DFT results

isolated slab with 6 metal-atom layers built from bulk antipolar Pbca Hf0.5Zr0.5O2 in the (100) orientation, 2 peroxo-type O adatom(s) per 27 Å² surface cell on each side, layer-by-layer Hf/Zr ordering, indices of the 10.0 × 5.2 × 5.1 Å bulk cell; r2SCAN+rVV10 (remark: not checked against measurements); spacing between cation layers 1 and 2 (counted from the surface, mean of both faces): 2.354 Å; spacing between cation layers 2 and 3 (counted from the surface, mean of both faces): 2.698 Å; spacing between cation layers 3 and 4 (counted from the surface, mean of both faces): 2.319 Å
free-standing 4-cation-layer film of hexagonal P-3m1 La2O3 with (0001) faces, orientation referred to a 3.9 Å × 3.9 Å × 6.1 Å cell, 2×2 periodic cell, after adsorption of 5 HF per 53 Å² on each face; r2SCAN+rVV10 (remark: not checked against measurements; the film left that phase as it relaxed, and what it became depends on the search; the phase may yet survive in DFT); spacing between cation layers 1 and 2 (counted from the surface, mean of both faces): 3.649 Å; spacing between cation layers 2 and 3 (counted from the surface, mean of both faces): 3.136 Å